Crystal, Symmetry, Method, Calculated band gap [eV]
MgYPdAg, F-43m, sX-LDA, 0.00